HSE06 gives substitutional magnesium on the indium site (MgIn) in bixbyite In2O3 (24d site, 6-fold O coordination, mean distance 2.19 Å) (remark: this charge state isn't settled) a nearest-neighbour Mg–O distance, charge state +3 of 1.96 Å, a distance of the Mg atom from the lattice site, charge +3 of 0.46 Å, a nearest-neighbour Mg–O distance, charge state +1 of 2.07 Å, a distance of the Mg atom from the lattice site, charge +1 of 0.22 Å, a nearest-neighbour Mg–O distance, charge state -1 of 2.09 Å and a distance of the Mg atom from the lattice site, charge -1 of 0.01 Å. ωB97M-V/SMD//B3LYP-D4 with 12 explicit outer waters and a learned potential's vibrations predicts that the aqueous conversion of [Bi(NH2OH)(H2O)7]³⁺ (dodecahedral, singlet, ligand bound by 1 O on N, protonated at amine N) to [Bi(NH2OH)(H2O)8]³⁺ (capped square antiprismatic, singlet, ligand bound by 1 amine N, protonated at O on N) (balanced by liquid water; ligand, in any protonation state: hydroxylamine) (remark: not checked against measurements; unsure by about 10 kJ/mol) has a standard ΔG at 25 °C of 18.0 kJ mol⁻¹.